Task: estimate the HSE06 result for Ti<sub>3</sub>VC<sub>2</sub>Ga<sub>2</sub> [P3m1].
Answer: calculated band gap 0.0 eV

Q: What does HSE06 give for SnSi<sub>5</sub> [I-4m2]?
A: The calculated band gap is 0.9 eV.

Q: What does PET-OMat-S (machine-learned potential) give for In<sub>2</sub>Ga<sub>2</sub>AlSb<sub>5</sub> [R3m]?
A: The volume is 33 Å³ per atom.

Task: estimate the PBEsol result for Ba2SrAg [P4/mmm].
Answer: resistivity at 300 K 45 μΩ cm

Q: What does PBEsol give for RbTlHfF<sub>6</sub> [P312]?
A: The volume is 22 Å³ per atom.

Q: What does PBEsol+D3(BJ) give for Ca<sub>3</sub>Sn [Pm-3m]?
A: The formation energy is -0.6 eV per atom.

Q: What does WC give for MnRhPtAl [F-43m]?
A: The density of states within about 0.2 eV of the Fermi level is 0.501 states/eV per atom, the mean Fermi velocity is 4.451 10⁵ m/s, the spin polarisation near the Fermi level is -14.81 % and the largest spin moment on one atom is 3.660 μB.

Q: What does B3LYP+SOC give for Cd2SSe [I-42d]?
A: The volume is 28 Å³ per atom.

Q: What does PBEsol give for MgNa2SnTe4 [I-4]?
A: The elastic constant C44 is 7.43 GPa.

Q: What does r²SCAN give for ordered Mg<sub>0.5</sub>Hg<sub>0.5</sub>S [R3m] (at 1 GPa)?
A: The change in volume is -1.614 %.

Q: What does HSE06 give for WMo<sub>2</sub>Si<sub>6</sub> [C222]?
A: The calculated smallest direct gap is 1.095 eV.

Q: What does SCAN+rVV10 give for Sc<sub>4</sub>AsP<sub>2</sub>Bi [P2/m]?
A: The volume is 21 Å³ per atom.

Task: estimate the HSE06 result for half-Heusler ScAuPb.
Answer: calculated band gap 0.2 eV

Q: What does TASK give for PbSnSe<sub>2</sub> [R3m]?
A: The calculated smallest direct gap is 1.584 eV.

Q: What does HSE06 give for ordered In<sub>0.5</sub>Ga<sub>0.5</sub>S [Pmn2<sub>1</sub>] (-2.4% uniaxial strain along [010], other dimensions held)?
A: The calculated smallest direct gap is 2.878 eV.

Task: estimate the r²SCAN result for KAuI<sub>2</sub> [P6<sub>3</sub>/mmc].
Answer: mean electron effective mass 0.51 electron masses